Simulation summary

With r²SCAN+rVV10, we obtain for CeTe2 in No. 129 a magnetic moment per atom of 0.0 Bohr magnetons per atom. Calculations on NaCa2EuF8 in I4/mmm with r²SCAN yield a magnetic moment per atom of 0.5 Bohr magnetons per atom. With r²SCAN, we obtain for IrK2O4 in No. 12 a magnetic moment per atom of 0.0 Bohr magnetons per atom. Calculations on Zn23Gd6 in No. 225 with r²SCAN yield a magnetic moment per atom of 0.0 Bohr magnetons per atom. Calculations on TaEuNa5As4 in No. 9 with r²SCAN+rVV10 yield a magnetic moment per atom of 0.6 Bohr magnetons per atom. Calculations on Ba6Ge2ON in No. 14 with r²SCAN+rVV10 yield a magnetic moment per atom of 0.0 Bohr magnetons per atom. With r²SCAN, we obtain for Ir2SrBa3O9 in No. 164 a magnetic moment per atom of 0.3 Bohr magnetons per atom. Calculations on RuBiBa2O6 in No. 225 with r²SCAN yield a magnetic moment per atom of 0.0 Bohr magnetons per atom.